DFT results

lone Br atom on free-standing 2D h-BN with a 6-atom ring vacancy, the pore rim of 6 atoms each carrying one H, at the transition state for passing through / r²SCAN+rVV10 / distance from the sheet's mid-plane: 0.11 Å / Bader charge of Br: -0.52 e / magnetic moment in the PAW sphere of Br: 0.11 μB / shortest distance from the guest Br to the sheet's B: 2.07 Å / largest displacement of an atom of the sheet: 1.98 Å / deformation energy of the sheet: 2.61 eV
single B atom on free-standing h-BN (monolayer), four-atom vacancy of one N and its three neighbours, 6 rim atoms → O, at the transition state for passing through / r²SCAN+rVV10 (remark: the top is that of leaving the landing site, not of the opening itself; changing places with one of the sheet's atoms may be far easier) / distance from the sheet's mid-plane: 0.96 Å / Bader charge of B: -0.01 e / magnetic moment in the PAW sphere of B: 0.40 μB / shortest distance from the guest B to the sheet's O: 2.55 Å / shortest distance from the guest B to the sheet's B: 2.98 Å / largest displacement of an atom of the sheet: 0.04 Å
Y single atom + V_Se(top) + V_Se(bottom), nearest pair, in free-standing 1T-HfSe2 monolayer, where it lands / r²SCAN+rVV10 (remark: this method missed its lab check) / distance from the sheet's mid-plane: 2.56 Å
isolated silicon atom on freestanding graphene with a one-ring, six-atom nanopore whose 6 rim carbons are replaced by oxygen, at its deepest site / r²SCAN+rVV10 (remark: bonds of the sheet break open) / distance from the sheet's mid-plane: 1.19 Å / Bader charge of Si: 1.52 e / magnetic moment in the PAW sphere of Si: 0.00 μB / shortest distance from the guest Si to the sheet's O: 1.65 Å / shortest distance from the guest Si to the sheet's C: 1.88 Å / largest displacement of an atom of the sheet: 1.93 Å
lone rhenium atom on a free-standing one-layer 1H-MoTe2 membrane with one vacant Te column (two Te atoms missing), at the transition state for passing through / r²SCAN+rVV10 (remark: the path didn't fully converge) / distance from the sheet's mid-plane: 0.19 Å / Bader charge of Re: -0.21 e / Hirshfeld moment of Re: 0.97 μB / net spin moment: 1 μB / shortest Re-Mo distance: 2.35 Å / deformation energy of the sheet: 2.40 eV
lone N atom on free-standing 2D h-BN with a 6-atom ring vacancy, the pore rim of 6 atoms each carrying one H, at a site where it displaces an atom of the sheet / r²SCAN+rVV10 (remark: bonds of the sheet break open) / distance from the sheet's mid-plane: 0.54 Å / lateral distance from the defect's centre: 1.53 Å / shortest distance from the guest N to the sheet's H: 1.02 Å / shortest distance from the guest N to the sheet's B: 1.46 Å
one S atom on free-standing monolayer h-BN, four-atom hole around one B (that B and its three neighbours removed), at the transition state for passing through / r²SCAN+rVV10 (remark: bonds of the sheet break open) / distance from the sheet's mid-plane: 0.00 Å / Bader charge of S: -1.33 e / magnetic moment in the PAW sphere of S: 0.00 μB / shortest distance from the guest S to the sheet's B: 1.76 Å / largest displacement of an atom of the sheet: 0.36 Å / deformation energy of the sheet: 1.79 eV
lone Re atom on a substrate-free pristine 1T-ZrS2 single layer, at its deepest site / r²SCAN+rVV10 / distance from the sheet's mid-plane: 0.99 Å / Bader charge of Re: 0.46 e / Hirshfeld moment of Re: 0.44 μB / net spin moment: 1 μB / shortest Re-S distance: 2.33 Å / shortest Re-Zr distance: 2.56 Å